{"compound": "Sr₆AgIn", "space_group": "C2/m", "method": "HISS", "electronic density of states near the Fermi level (within about 0.4 eV) [states/eV per atom]": 0.788}